First-principles data

Crystal	Symmetry	System	Functional	Remark	Result
hydroxylated m-ZrO2(-111) surface at a bridging OH coverage of 4.5 nm⁻²	-	band of the Hf-Cl stretch of Cl bonded to Hf (mixed with the antisymmetric Zr-O stretch of O bonded to Hf and two Zr; one mode per cell) at the reacting site after the step O-H* + HfCl4 → O-HfCl3* + HCl, 1.3 nm² cell	rev-vdW-DF2	the product may have lower forms	mean length of the stretching bonds 2.384 Å
CrF3(01-12) surface at its five-coordinated site	-	reaction Cr* + F* + HCl(g) → CrCl* + HF(g) at a top Cr atom (originally bonded to 5 F), 1.27 nm² cell	r2SCAN+rVV10	not checked against measurements; a state may be metastable	reaction energy of the ligand's uptake -0.17 eV
3R-MoS2	-	strontium substitutional on molybdenum	r2SCAN+rVV10	the spin is unsure	unpaired electrons (charge 0) 2; unpaired electrons (charge -1) 1; unpaired electrons (charge -2) 0.0; local moment on the Sr atom (charge -1, in its PAW sphere) 0.04 μB
clean Ta(110) single-crystal surface	-	ordered monolayer of the amine C8H19N (R-NH2 → RNH2*, R = octyl), 3.72 molecules per nm², 2 per cell	rev-vdW-DF2	this kind of calculation missed its lab check; such tilts were far too large	mean tilt of the tails from the surface normal 50.5 degrees
a-InGaO (In:Ga = 3:1)	-	In atom (bonded to 6 O; 3.31 Å from the defect) at an O vacancy holding two H (charge +2; as one H on metal and a hydroxyl; the missing O was bonded to 2 In and 2 Ga; nearest metals Ga at 1.8 Å, In at 2.4 Å, Ga at 2.4 Å, In at 2.4 Å and Ga at 3.4 Å)	HSE06 on r2SCAN geometries	such values missed their lab check, which had only other elements; a learned potential made the glass	quadrupole coupling C_Q of ¹¹⁵In 141 MHz
amorphous Ga2O3	-	O atom (bonded to 3 Ga; 3.65 Å from the defect) at an O vacancy holding two H (charge 0; as two H on metals; the missing O was bonded to 3 Ga; nearest metals Ga at 1.9 Å, Ga at 2.2 Å, Ga at 2.6 Å, Ga at 2.7 Å and Ga at 2.9 Å)	r²SCAN	not checked against measurements; a learned potential made the glass; with the core hole its sign may differ	initial-state O 1s binding-energy shift (relative to its element's mean in the defect-free film) -0.15 eV; initial-state O 1s binding-energy shift (relative to the same atom without the defect) 0.22 eV
fluorinated α-Al2O3(0001), with 15.3 bridging F per nm², then modified (O replaced by 2 F: 2.9 per nm²)	-	recoil ejection of AlF from the surface, kick along the outward normal to the group AlF as a whole, which has 5 Al-F bonds to the surface and whose Al lies 1.35 Å below the highest atom, 1.37 nm² cell at 0 K	r2SCAN molecular dynamics	not checked against measurements; may be off, as the trajectory didn't conserve energy well; the threshold for a recoil of one of its atoms alone could be quite different	threshold recoil energy (at which the Al leaves as AlF3) 6.66 eV
a single In adatom at a B step (with a triangular microfacet) of Al(111)	-	-	transition-state theory on RPBE with r2SCAN+rVV10's prefactor	the same calculation in r2SCAN+rVV10 missed its lab check on barriers; only a scale, as the barrier is under 3 kT	rate per path of descending the step by a hop (25 °C) 6.1e+10 s⁻¹; rate per path of descending the step by a hop (100 °C) 9.6e+10 s⁻¹; rate per path of descending the step by a hop (250 °C) 1.6e+11 s⁻¹; rate per path of descending the step by a hop (400 °C) 2.1e+11 s⁻¹
Ge	-	pair made of a lattice vacancy and the hydrogen interstitial, at the measured lattice, charge 0, spin 1/2, about Cs symmetry, nucleus: Ge with 4 Ge at 2.45 to 2.47 Å, 4.17 Å from the atom with the most spin, mean of 2 alike	PBEsol on HSE06 geometries	probably depends on the cell's size; sensitive to the k-mesh; rough, as it's sensitive to the k-mesh; the isotropic part lacks core polarization	isotropic ⁷³Ge hyperfine coupling a -6.35 MHz; axial ⁷³Ge hyperfine coupling b (A∥ = a + 2b) -1.99 MHz
SiO2-covered Si(110) capped with HfO2	-	Si dangling bond (backed by three Si, a centre of the Pb family) with added H near the interface, 0.9 Å into the Si from interface 1, the upper (110) face of Si against SiO2	HISS	one site in one model; a lower structure may be missing; the same calculation in HSE06 missed its lab check	binding energy (positive if bound) relative to a free H atom (charge 0 before and after) 3.08 eV; binding energy (positive if bound) relative to a free H atom (Fermi level at the VBM of Si) 2.66 eV; binding energy (positive if bound) relative to a free H atom (Fermi level at mid-gap of Si) 3.08 eV; binding energy (positive if bound) relative to a free H atom (Fermi level at the CBM of Si) 3.08 eV
bilayer of GaSe-type GaInS2 (S-Ga-In-S from the bottom) on HfSe2 in AbC BaaB stacking	-	sites lettered from the bottom, anions in capitals, strained to a common lattice	rev-vdW-DF2	not checked against measurements	electrostatic potential step (vacuum above minus below) -401.5 mV; interlayer shear mode of rigid layers 12.2 cm-1; interlayer breathing mode of rigid layers 26.9 cm-1
monolayer AlSe (GaSe type) on monolayer ZrS2, parallel-stacked, AbC BccB	-	sites lettered from the bottom, anions in capitals, strained to a common lattice	HSE06 on r2SCAN+rVV10 geometries	not checked against measurements	computed band gap 1.33 eV
anatase TiO2 co-doped with 1 Zn and 2 Sb on Ti sites per 16 formula units	-	lowest arrangement found, stress-free, space group C2, the ideal anatase cell's axes a ≤ b, single domain at 0 K and fixed strain	GGA-PBEsol	the same calculation in r2SCAN+rVV10 missed its lab check	permittivity between fields of ±1 MV/cm (along b) 49.5; polarization induced by 1 MV/cm (along b, in the stiffer sense) 4.29 μC/cm²; energy density stored at 1 MV/cm (along b, in the stiffer sense) 2.12 J/cm³; polarization induced by 1 MV/cm (along b, in the softer sense) 4.30 μC/cm²; energy density stored at 1 MV/cm (along b, in the softer sense) 2.13 J/cm³
Sb_4 adsorbed on TMS-functionalized α-cristobalite SiO2(101) (2.4 O-TMS and 2.4 OH groups per nm²)	-	unreacted with the surface	HSE06+D3(BJ)//r2SCAN+rVV10	the same calculation in r2SCAN+rVV10 missed its lab check; may include a change of the surface itself; the flat form isn't level	energy of the heaped or upright form less the flat-lying form -1.84 eV
reduced-density amorphous InGaZnO4 (ρ = 5.24 g cm⁻³)	-	O atom (bonded to 1 In, 1 Ga and 1 Zn; 3.34 Å from the defect) at interstitial H (charge -1; as a hydroxyl; nearest metals Zn at 2.6 Å, In at 2.7 Å, Ga at 3.4 Å, Ga at 3.5 Å and Zn at 3.6 Å)	r²SCAN	such values missed their lab check; a learned potential made the glass; metals trap two of the electrons, and in HSE06 such forms are almost never as stable as charge +1; includes a lasting rearrangement of the glass	quadrupole coupling C_Q of ¹⁷O 3.85 MHz; field-gradient asymmetry η 0.48
o-HfO2	Pca21	pair made of a titanium substitutional on hafnium and an yttrium substitutional on hafnium, charge 0, spin 1/2, about C1 symmetry, nucleus: Hf with 7 O at 2.03 to 2.25 Å, 2.25 Å from the atom with the most spin	PBEsol on HSE06 geometries	hardly checked against measurements for such a metal; a lower, rearranged state exists; the electron may be partly the host's own; the isotropic part lacks core polarization	isotropic ¹⁷⁷Hf hyperfine coupling a -8.46 MHz; axial ¹⁷⁷Hf hyperfine coupling b (A∥ = a + 2b) 0.34 MHz
AlN	-	iron substitutional on aluminum, charge -1, spin 2, about Cs symmetry, nucleus: Al with 4 N at 1.84 to 1.91 Å, 3.1 Å from the atom with the most spin, mean of 2 alike	HSE06	-	quadrupole coupling eQVzz/h of ²⁷Al -4.39 MHz; field-gradient asymmetry η 0.41; net spin on the atom (in its Voronoi cell) 0.008 electrons; net s spin on the atom (in its PAW sphere) 0.001 electrons; net p spin on the atom (in its PAW sphere) 0.002 electrons; net d spin on the atom (in its PAW sphere) 0.002 electrons
TiB2	P6/mmm	Mg migration by the vacancy mechanism, on Ti's site, paired with a vacancy of Ti	RPBE on r2SCAN geometries	the same calculation in r2SCAN missed its lab check; may not be converged with the cell's size	activation energy of diffusion at a fixed vacancy concentration 5.60 eV
Cl-terminated Si(100)-(2×1) (one Cl per dimer atom)	-	etch step Cl2(g) → Cl (held as an anion, near the surface but with no covalent bond to it) + Cl (on the site's own Si and its neighbour Si), with the surface's Si-Si (the named bond) parted (the first reaction of Cl2 near the Si-Si dimer bond of (*Si)2(*SiCl)SiCl; biaxially strained by -2%), 1.14 nm² cell	HSE06-D3(BJ)//r2SCAN+rVV10	not checked against measurements	adsorption energy before reaction (negative if bound) -0.18 eV; reaction energy (from the separated reactants to the product) 0.16 eV
Pt on Si's site near the interface of pseudomorphic Si0.75Ge0.25 on Si(001)	-	2.1 Å into the Si0.75Ge0.25 from interface 1, at a site bonded to 4 Si	TASK	one site in one model	effective correlation energy U (charge +1) 0.16 eV; effective correlation energy U (charge 0) 0.61 eV; effective correlation energy U (charge -1) 0.34 eV
isolated-molecule (gas-phase) reaction Sc(N(CH3)2)3 + N2H4 → Sc(N(CH3)2)2(NH2NH) + HN(CH3)2	-	-	r2SCAN-D4//ωB97X-D3(BJ)	the same calculation in ωB97M-V missed its lab check on transition metals' reaction enthalpies	reaction enthalpy at 298 K -50.6 kJ/mol
hydrogenated amorphous silicon carbide (SiC:H) with 42% H (modelled as Si40C44H60)	-	reaction Si-Si + CH3OH → Si-OCH3 + H-Si of one molecule with one Si-Si bond, at one 2.4 Å bond picked for a low transition state and for a low product, with the attacked Si bonded to 3 C and 1 Si, and the leaving Si to 3 C and 1 Si at angles of 96°, 101° and 118° to the bond	rev-vdW-DF2 on r2SCAN+rVV10 geometries	not checked against measurements; the glass is a bond-switching model	energy of the molecule beside the bond before it reacts (relative to the free gas and the empty glass) -0.42 eV
[Y(C4H5O6)(H2O)6]²⁺ in aqueous solution	-	dodecahedral, singlet, ligand bound by 1 alcohol OH and 1 carboxyl O, protonated at alcohol O, carboxyl O and coordinated alcohol O; ligand, in any protonation state: L-tartrate	ωB97M-V/SMD//B3LYP-D4 with no outer waters	-	Wiberg bond order from Y to the ligand's carboxyl O 0.39; Wiberg bond order from Y to the ligand's alcohol OH 0.30; lowest Wiberg bond order from Y to water 0.30; highest Wiberg bond order from Y to water 0.33
orthorhombic PbZrO3	-	gold substitutional on lead, on the 4h site with 8 O neighbours at a mean 2.73 Å	HSE06	-	distance from the Au atom to its nearest neighbour, O (charge +3) 2.00 Å; displacement of the Au atom from the lattice site (charge +3) 1.24 Å; distance from the Au atom to its nearest neighbour, O (charge +1) 1.97 Å; displacement of the Au atom from the lattice site (charge +1) 1.37 Å; distance from the Au atom to its nearest neighbour, O (charge -1) 2.14 Å; displacement of the Au atom from the lattice site (charge -1) 0.57 Å
a-GaZnO (Ga:Zn = 2:1)	-	O atom (bonded to 3 Ga; 2.84 Å from the defect) at an O vacancy holding two H (charge 0; as two H on metals; the missing O was bonded to 3 Ga; nearest metals Ga at 1.8 Å, Ga at 2.1 Å, Ga at 2.2 Å, Zn at 3.4 Å and Ga at 3.5 Å)	r²SCAN	not checked against measurements; a learned potential made the glass; with the core hole its sign may differ	initial-state O 1s binding-energy shift (relative to its element's mean in the defect-free film) 0.01 eV; initial-state O 1s binding-energy shift (relative to the same atom without the defect) -0.36 eV
reaction Co(iPr-amd)2* → Co(CH3CH(CH3)NC(CH3)NC(CH3)CH3)(iPr-amd)* + H* on Co/Si-terminated CoSi(100) precovered with 3.8 I per nm²	-	1.56 nm² cell, iPr-amd: N,N'-diisopropylacetamidinate	harmonic transition-state theory on rev-vdW-DF2	this method missed its lab check on clean surfaces' barriers; the program warned about an electronic state; the search may have missed a lower arrangement of the layer; any barrier to entering the layer is left out; may be too fast, as any rise to the separated fragments isn't counted	log10 of the reaction probability per collision from the gas (300 °C, if the layer doesn't block it) 0.0
a-InGaO (In:Ga = 1:5)	-	Ga atom (bonded to 5 O; 3.30 Å from the defect) at an O vacancy (charge +2; the missing O was bonded to 3 Ga; nearest metals Ga at 1.8 Å, Ga at 1.9 Å, Ga at 3.3 Å, Ga at 3.5 Å and Ga at 3.6 Å)	LAK on r2SCAN geometries	such values missed their lab check; a learned potential made the glass; includes a lasting rearrangement of the glass; the sign means little, as η is near 1	quadrupole coupling C_Q of ⁷¹Ga 12.2 MHz
the reaction Al(CH3)2Cl2* → Al(CH3)2Cl* + Cl* on Al/Ru-terminated RuAl(110)	-	-	rev-vdW-DF2	this method missed its lab check; a bond is so stretched that an adsorbate may be little more than its pieces; no saddle was found on the path; further bonds break past the saddle; the top lies below the separated reactants or products	energy of the proposed path's top above the adsorbed reactant -0.03 eV
uncoated NiAl(110) substrate	-	ordered monolayer of the phosphonic acid C11H25O4P (R-PO(OH)2 → RPO3H* + ½ H2, R = 11-hydroxyundecyl), 3.46 molecules per nm², 2 per cell	optB88-vdW on rev-vdW-DF2 geometries	this kind of calculation missed its lab check; such changes were mostly too negative; noisy by about 0.05 eV	change in work function on coating -1.20 eV
InP	F-43m	ordered substitutional alloy with Sn occupying 1/8 of the In sites, neutral In7SnP8 cell of symmetry F-43m, in shear on (111) along [11-2], other stresses relaxed	r²SCAN	-	true shear stress (at 1.4% shear strain) 0.26 GPa; true shear stress (at 3.5% shear strain) 0.59 GPa; true shear stress (at 7% shear strain) 1.01 GPa; true shear stress (at 10.5% shear strain) 1.38 GPa; true shear stress (at 14% shear strain) 1.76 GPa; true shear stress (at 17.5% shear strain) 2.14 GPa
O vacancy in amorphous In–Sn–O with a cation ratio In:Sn of 5:1	-	mean over 5 sites with 4 In around the O site	HSE06	a learned potential made the glass; probably too shallow; leaves out levels buried in the valence band; some of its traps are shallow in r2SCAN, and may ionise in a larger cell	filled Kohn-Sham defect level relative to the conduction band minimum (charge 0) -0.41 eV
Ta diffusion along the Σ11 symmetric tilt grain boundary of fcc Ir with boundary plane (113) and tilt axis [1-10]	-	-	RPBE	the same calculation in r2SCAN missed its lab check	activation energy including any defect formation (along [1-10]) 2.56 eV; activation energy including any defect formation (along [33-2]) 3.69 eV; activation energy in the easiest direction minus the bulk's -1.55 eV; activation energy in the easiest direction minus the bulk's, plus the segregation energy -1.63 eV